DFT results

| compound | system | method | remark | result |
|---|---|---|---|---|
| bare TiN(100) | reaction Mo(CO)6 → Mo(CO)5* + CO* at a full inhibitor layer of butylphosphonic acid (bound by BuPO3H2 → PC4H10O3* + ½ H2; 5.6 per nm²), 1.78 nm² cell, gas at 10 Pa | transition-state theory on r2SCAN+rVV10 | not checked against measurements; a surface atom is drawn up, over an unknown barrier; from a constrained structure, not a true saddle; its electronic state is in doubt; with estimated vibrations | base-10 logarithm of the Arrhenius A factor for reaction from the adsorbed precursor state in s⁻¹ at 250 °C 10.6; log10 of the rate constant from the adsorbed state in s⁻¹ at 250 °C -73.0 |
| bare cubic TaN(100), distorted | reaction HfCl4 → HfCl3* + Cl* at a full inhibitor layer of butylphosphonic acid (bound by BuPO3H2 → PC4H10O3* + ½ H2; 5.2 per nm²), 1.54 nm² cell, gas at 10 Pa | transition-state theory on r2SCAN+rVV10 | not checked against measurements; a structure isn't fully relaxed; from a constrained structure, not a true saddle; its electronic state is in doubt; the ideal slab's distortion is peculiar to this cell; with estimated vibrations | base-10 logarithm of the Arrhenius A factor for reaction from the adsorbed precursor state in s⁻¹ at 250 °C 11.6; log10 of the rate constant from the adsorbed state in s⁻¹ at 250 °C -51.9 |
| a-HfO2 slab with 6.7 surface OH per nm² | reaction Hf(NO3)4 → Hf(NO3)3* + NO3* at a full inhibitor layer of aniline (bound by aniline + OH* → C6H6N* + H2O; 4.2 per nm²), less one molecule per cell,, 1.19 nm² cell, gas at 10 Pa | transition-state theory on r2SCAN+rVV10 | not checked against measurements; from a constrained structure, not a true saddle; one patch of a glass that a learned potential made; with estimated vibrations | base-10 logarithm of the Arrhenius A factor for reaction from the adsorbed precursor state in s⁻¹ at 250 °C 10.8; log10 of the rate constant from the adsorbed state in s⁻¹ at 250 °C 7.7 |
| Cu(111) (clean surface) | reaction HfCp2Me2 → HfC11H13* + CH3* (HfCp2Me2 = bis(cyclopentadienyl)dimethylhafnium) at a full inhibitor layer of aniline (bound by aniline → C6H6N* + ½ H2; 5.4 per nm²), 1.48 nm² cell, gas at 10 Pa | transition-state theory on r2SCAN+rVV10 | not checked against measurements; a surface atom is drawn up, over an unknown barrier; from a constrained structure, not a true saddle; the top may be a constrained point on the way into the layer; with estimated vibrations | base-10 logarithm of the Arrhenius A factor for reaction from the adsorbed precursor state in s⁻¹ at 250 °C 12.0; log10 of the rate constant from the adsorbed state in s⁻¹ at 250 °C -33.4 |
| a-SiO2 slab with 4.1 surface OH per nm² | reaction O-[C4H12NSi]* + Mo(NMe2)4 → O-Mo(NMe2)3* + [C4H12NSi]NMe2 (Mo(NMe2)4 = tetrakis(dimethylamido)molybdenum) at a full inhibitor layer of bis(dimethylamino)dimethylsilane (bound by SiMe2(NMe2)2 + H* → SiC4H12N* + C2H7N; 2.1 per nm²), 1.45 nm² cell, gas at 10 Pa | transition-state theory on r2SCAN+rVV10 | not checked against measurements; from a constrained structure, not a true saddle; one patch of a glass that a learned potential made; the slab has a lower form; with estimated vibrations | base-10 logarithm of the Arrhenius A factor for reaction from the adsorbed precursor state in s⁻¹ at 250 °C 9.9; log10 of the rate constant from the adsorbed state in s⁻¹ at 250 °C -17.9 |
| bare W(110) | reaction HfCp(NMe2)3 → Hf(C5H5)(NMe2)2* + NMe2* (HfCp(NMe2)3 = (cyclopentadienyl)tris(dimethylamido)hafnium) at a full inhibitor layer of butanethiol (bound by BuSH → C4H9S* + ½ H2; 6.1 per nm²), 1.48 nm² cell, gas at 10 Pa | transition-state theory on r2SCAN+rVV10 | not checked against measurements; from a constrained structure, not a true saddle; with estimated vibrations | base-10 logarithm of the Arrhenius A factor for reaction from the adsorbed precursor state in s⁻¹ at 250 °C 8.2; log10 of the rate constant from the adsorbed state in s⁻¹ at 250 °C -82.4 |
| bare Ru(0001) | reaction [C8H20NSi]* + HfCp(NMe2)3 → NMe2* + [C8H20NSi]Hf(C5H5)(NMe2)2* (HfCp(NMe2)3 = (cyclopentadienyl)tris(dimethylamido)hafnium) at a full inhibitor layer of butyl(dimethylamino)dimethylsilane (bound by SiMe2(nBu)(NMe2) → SiC8H20N* + ½ H2; 1.9 per nm²), 1.57 nm² cell, gas at 10 Pa | transition-state theory on r2SCAN+rVV10 | not checked against measurements; from a constrained structure, not a true saddle; with estimated vibrations | base-10 logarithm of the Arrhenius A factor for reaction from the adsorbed precursor state in s⁻¹ at 250 °C 8.4; log10 of the rate constant from the adsorbed state in s⁻¹ at 250 °C -18.1 |
| clean (010) surface of orthorhombic NiSi (Pnma, b < a and b < c) | reaction MoO2Cl2 → MoOCl2* + O* at a full inhibitor layer of butanethiol (bound by BuSH → C4H9S* + H*; 4.4 per nm²), less one molecule per cell,, 1.13 nm² cell, gas at 10 Pa | transition-state theory on r2SCAN+rVV10 | not checked against measurements; from a constrained structure, not a true saddle; the rate leaves out the wait in a deeper state, so may be far too fast; the reference layer relaxed to a lower form; the slab has a lower form; the top may be a constrained point on the way into the layer; with estimated vibrations | base-10 logarithm of the Arrhenius A factor for reaction from the adsorbed precursor state in s⁻¹ at 400 °C 12.2; log10 of the rate constant from the adsorbed state in s⁻¹ at 400 °C 9.7 |
| a-TiO2 slab with 4.1 surface OH per nm² | reaction Ru(C6H6)(chd) → Ru(C6H6)* + chd (Ru(C6H6)(chd) = (benzene)(1,3-cyclohexadiene)ruthenium), 1.46 nm² cell, gas at 10 Pa | transition-state theory on r2SCAN+rVV10 | this method missed its lab check on sticking probabilities; a higher saddle may lie on the way; a lower path may exist; an upper limit; its electronic state is in doubt; one patch of a glass that a learned potential made | base-10 logarithm of the Arrhenius A factor for reaction from the adsorbed precursor state in s⁻¹ at 250 °C 12.7; log10 of the rate constant from the adsorbed state in s⁻¹ at 250 °C 1.8 |
| Ir(111) (clean surface) | reaction MoCl5 → MoCl4* + Cl* at a full inhibitor layer of (dimethylamino)trimethylsilane (bound by SiMe3(NMe2) → SiC5H14N* + ½ H2; 1.9 per nm²), 1.59 nm² cell, gas at 10 Pa | transition-state theory on r2SCAN+rVV10 | not checked against measurements; from a constrained structure, not a true saddle; the adsorbed precursor is ionized, so this holds only at about one per cell; the inhibitors move aside, over an unknown barrier; the rate leaves out the wait in a deeper state, so may be far too fast; the top may be a constrained point on the way into the layer; the top may be too high; with estimated vibrations | base-10 logarithm of the Arrhenius A factor for reaction from the adsorbed precursor state in s⁻¹ at 400 °C 11.4 |